First-principles data

DFT-r2SCAN predicts that Sc2CrMn3 [No. 194] has a density of states at the Fermi level of 0.92 per eV per atom.

DFT-r2SCAN predicts that Sr2NiSi3 [Fmmm] has a density of states at the Fermi level of 0.40 per eV per atom.

DFT-r2SCAN gives Ba2NiCuP2 [No. 187] a density of states at the Fermi level of 0.33 per eV per atom.

DFT-r2SCAN gives AlIr2O6 [No. 150] a density of states at the Fermi level of 0.44 per eV per atom.

DFT-r2SCAN gives CoPt6Ge [No. 69] a density of states at the Fermi level of 0.67 per eV per atom.

DFT-r2SCAN predicts that La2Si [No. 62] has a density of states at the Fermi level of 0.53 per eV per atom.

DFT-r2SCAN predicts that Au4GaBi [No. 12] has a density of states at the Fermi level of 0.30 per eV per atom.

DFT-r2SCAN gives La2TiIr4Ge3 [P-4m2] a density of states at the Fermi level of 0.50 per eV per atom.

DFT-r2SCAN gives CaYRh2Ga [No. 44] a density of states at the Fermi level of 0.48 per eV per atom.

DFT-r2SCAN gives Hf4ZnGe [No. 124] a density of states at the Fermi level of 0.87 per eV per atom.

r2SCAN+U+rVV10 predicts that RbBaFe2Cl8 [No. 12] has a density of states at the Fermi level of 0.72 per eV per atom.

DFT-r2SCAN gives SrRhCuZn [No. 160] a density of states at the Fermi level of 0.37 per eV per atom.

DFT-r2SCAN predicts that La4CuIn [C2/c] has a density of states at the Fermi level of 1.07 per eV per atom.

DFT-r2SCAN gives Mg5InSn6 [No. 71] a density of states at the Fermi level of 0.36 per eV per atom.

DFT-r2SCAN predicts that Mg3Au7 [No. 12] has a density of states at the Fermi level of 0.27 per eV per atom.

DFT-r2SCAN predicts that Y2RuSnSi [No. 12] has a density of states at the Fermi level of 0.51 per eV per atom.

DFT-r2SCAN predicts that Ta2Ni3Ir3 [No. 47] has a density of states at the Fermi level of 0.40 per eV per atom.

DFT-r2SCAN gives SrPt2Au3 [No. 191] a density of states at the Fermi level of 0.37 per eV per atom.

DFT-r2SCAN predicts that IrPd5Zn6 [No. 65] has a density of states at the Fermi level of 0.28 per eV per atom.

DFT-r2SCAN gives Ba2NdIrO6 [No. 225] a density of states at the Fermi level of 0.30 per eV per atom.

DFT-r2SCAN predicts that Y2In2AlSn3 [Pmmm] has a density of states at the Fermi level of 0.42 per eV per atom.

DFT-r2SCAN gives Ti4Nb2In3N3 [C2/c] a density of states at the Fermi level of 0.50 per eV per atom.

DFT-r2SCAN predicts that BaMgPdGa [No. 160] has a density of states at the Fermi level of 0.71 per eV per atom.

DFT-r2SCAN predicts that YMg2Pd5 [No. 139] has a density of states at the Fermi level of 0.28 per eV per atom.

DFT-r2SCAN predicts that MoMn4SiC [Cmc21] has a density of states at the Fermi level of 0.26 per eV per atom.

r2SCAN+rVV10 gives LaBi5 [No. 65] a density of states at the Fermi level of 0.51 per eV per atom.

DFT-r2SCAN gives CaAu2Zn2 [No. 129] a density of states at the Fermi level of 0.36 per eV per atom.

DFT-r2SCAN predicts that NbAu8Al2 [C2/m] has a density of states at the Fermi level of 0.40 per eV per atom.

DFT-r2SCAN predicts that Ca3Tl2Pb [No. 65] has a density of states at the Fermi level of 0.43 per eV per atom.

DFT-r2SCAN predicts that MgHfTi [P4/nmm] has a density of states at the Fermi level of 0.67 per eV per atom.

DFT-r2SCAN gives ZrAu4 [No. 87] a density of states at the Fermi level of 0.30 per eV per atom.

DFT-r2SCAN gives Ti3CSb [No. 63] a density of states at the Fermi level of 0.56 per eV per atom.